Relaxed structures from a DFT study of these cases:
- cleavage on the (10-14) plane of Al2O3 (R-3c); corundum-type structure
- the (10-14) surface of Al2O3 (R-3c); corundum-type structure, a cut that shares one atomic plane's atoms between the two sides, with O outermost on both sides

They can include metastable forms, forms that only their symmetry keeps from distorting, and reference structures, such as a clean host or a free molecule. Many lattices were held, and may come from another functional. Learned potentials proposed many of the starting structures, and made any amorphous part.

A slab (28 Al and 42 O atoms), relaxed in r2SCAN with the first 16 atoms held:
70
Lattice="4.7554 0 0 0 6.992 0 0 0 31.1" pbc="T T F"
Al 2.378 1.519 13.641
Al 2.378 5.015 13.641
O 1.649 3.206 13.899
O 3.106 6.702 13.899
O 0.921 0.701 14.679
O 3.834 4.197 14.679
O 3.106 1.691 15.46
O 1.649 5.187 15.46
Al 2.378 3.378 15.718
Al 2.378 6.874 15.718
Al 0 1.258 16.191
Al 0 4.754 16.191
O 0.728 2.945 16.448
O 4.027 6.441 16.448
O 1.456 0.439 17.229
O 3.299 3.935 17.229
O 1.395 1.375 7.03
O 3.993 2.586 7.801
O 0.651 5.778 7.766
Al 0.113 0.7 7.968
Al 0.058 4.072 8.227
Al 2.389 2.002 8.282
O 3.174 0.188 8.645
Al 2.217 5.625 8.664
O 1.725 3.735 8.754
O 0.944 1.19 9.595
O 3.797 4.739 9.574
O 3.133 2.184 10.378
O 1.643 5.74 10.389
Al 2.383 0.479 10.617
Al 2.407 3.837 10.606
Al 0.013 1.765 11.074
Al 4.745 5.291 11.107
O 0.734 3.473 11.314
O 4.016 6.962 11.349
O 1.452 0.969 12.142
O 3.301 4.447 12.123
O 4.031 1.952 12.918
O 0.724 5.447 12.911
Al 4.754 0.151 13.17
Al 4.754 3.634 13.166
O 4.025 1.43 18.013
O 0.731 4.924 18.008
Al 4.749 3.123 18.274
Al 0.002 6.607 18.258
Al 2.378 0.995 18.736
Al 2.376 4.491 18.752
O 1.648 2.68 18.997
O 3.119 6.179 19.016
O 0.927 0.167 19.754
O 3.818 3.689 19.784
O 3.117 1.163 20.579
O 1.629 4.678 20.57
Al 2.341 2.853 20.824
Al 2.396 6.35 20.824
Al 0.03 0.763 21.229
Al 4.726 4.183 21.339
O 0.684 2.418 21.51
O 4.009 5.938 21.673
O 1.45 0.046 22.259
O 3.24 3.357 22.333
O 0.736 4.39 23.07
Al 0.291 6.114 23.394
O 4.003 0.804 23.513
Al 4.586 2.681 23.627
Al 2.259 0.67 23.866
Al 2.257 3.842 23.91
O 1.477 2.215 24.175
O 1.609 6.229 24.596
O 3.696 3.644 24.804

A slab (28 Al and 42 O atoms), relaxed in r2SCAN with the first 18 atoms held:
70
Lattice="4.7554 0 0 0 6.992 0 0 0 31.3" pbc="T T F"
O 3.106 1.691 13.899
O 1.649 5.187 13.899
Al 2.378 3.378 14.156
Al 2.378 6.874 14.156
Al 0 1.258 14.629
Al 0 4.754 14.629
O 0.728 2.945 14.886
O 4.027 6.441 14.886
O 1.456 0.439 15.667
O 3.299 3.935 15.667
O 4.027 1.43 16.448
O 0.728 4.926 16.448
Al 0 3.117 16.706
Al 0 6.613 16.706
Al 2.378 0.996 17.178
Al 2.378 4.492 17.178
O 1.649 2.683 17.436
O 3.106 6.179 17.436
O 1.104 5.977 5.979
Al 2.406 5.609 7.045
Al 0.281 0.022 7.089
O 3.319 0.09 7.224
O 0.935 1.346 8.008
O 3.461 4.599 8.035
O 1.309 5.915 8.527
Al 2.406 0.578 8.897
O 3.193 2.171 8.918
Al 2.465 3.684 9.203
Al 0.044 1.775 9.518
Al 4.652 5.249 9.475
O 0.744 3.521 9.683
O 3.961 6.924 9.793
O 1.45 0.973 10.544
O 3.299 4.445 10.603
O 0.734 5.437 11.319
O 4.057 1.963 11.379
Al 0.002 0.139 11.574
Al 0.002 3.648 11.638
Al 2.384 1.504 12.065
Al 2.367 5.033 12.092
O 1.656 3.208 12.321
O 3.11 6.702 12.338
O 0.925 0.69 13.112
O 3.833 4.206 13.127
O 0.923 0.169 18.207
O 3.83 3.684 18.223
O 3.1 1.166 19.013
O 1.645 4.664 18.997
Al 2.389 6.333 19.243
Al 2.371 2.87 19.27
Al 4.753 0.726 19.697
Al 4.753 4.235 19.76
O 0.698 2.411 19.956
O 4.021 5.929 20.015
O 1.456 6.921 20.732
O 3.305 3.401 20.79
O 0.795 4.442 21.542
O 4.011 0.853 21.651
Al 4.711 2.599 21.817
Al 0.104 6.118 21.86
Al 2.29 0.69 22.131
O 1.562 2.203 22.417
Al 2.35 3.796 22.438
O 3.447 5.451 22.808
O 3.82 3.029 23.326
O 1.295 6.767 23.299
O 1.437 4.284 24.11
Al 4.474 4.352 24.246
Al 2.35 5.757 24.289
O 3.651 5.389 25.356

A slab (28 Al and 42 O atoms), relaxed in r2SCAN with the first 20 atoms held:
70
Lattice="4.7554 0 0 0 6.992 0 0 0 30.3" pbc="T T F"
Al 2.378 1.52 12.86
Al 2.378 5.016 12.86
O 1.649 3.207 13.118
O 3.106 6.703 13.118
O 0.921 0.701 13.898
O 3.834 4.197 13.898
O 3.106 1.692 14.679
O 1.649 5.188 14.679
Al 2.378 3.379 14.937
Al 2.378 6.875 14.937
Al 0 1.258 15.41
Al 0 4.754 15.41
O 0.728 2.945 15.667
O 4.027 6.441 15.667
O 1.457 0.439 16.448
O 3.299 3.935 16.448
O 4.027 1.43 17.229
O 0.728 4.926 17.229
Al 0 3.117 17.486
Al 0 6.613 17.486
O 3.359 4.868 6.248
O 4.103 2.28 6.983
O 0.762 6.078 7.021
Al 4.642 4.194 7.187
Al 4.697 0.572 7.447
Al 2.366 5.494 7.502
Al 2.538 2.127 7.883
O 1.58 3.681 7.862
O 3.029 0.237 7.973
O 0.957 1.24 8.794
O 3.81 4.683 8.814
O 3.111 2.243 9.607
O 1.622 5.678 9.596
Al 2.347 0.339 9.826
Al 2.372 3.972 9.838
Al 0.009 1.794 10.326
Al 4.742 5.258 10.294
O 4.022 6.967 10.532
O 0.74 3.464 10.568
O 1.454 0.951 11.342
O 3.303 4.464 11.361
O 4.031 1.95 12.13
O 0.724 5.448 12.136
Al 0.001 0.138 12.386
Al 0.001 3.646 12.39
Al 2.377 1.003 17.96
Al 2.376 4.487 17.957
O 1.654 2.685 18.21
O 3.102 6.182 18.217
O 0.924 0.19 19.004
O 3.83 3.668 18.985
O 3.112 1.166 19.814
O 1.638 4.669 19.779
Al 2.368 6.338 20.021
Al 2.391 2.875 20.053
Al 0.03 0.802 20.521
Al 0.005 4.16 20.508
O 0.756 2.455 20.75
O 4.022 5.89 20.739
O 3.323 3.449 21.532
O 1.421 6.892 21.553
O 4.104 0.904 22.373
O 0.797 4.452 22.484
Al 4.595 6.006 22.464
Al 0.012 2.639 22.845
Al 2.437 0.568 22.899
Al 2.492 3.939 23.159
O 1.616 2.055 23.326
O 3.03 5.853 23.363
O 3.774 3.265 24.098
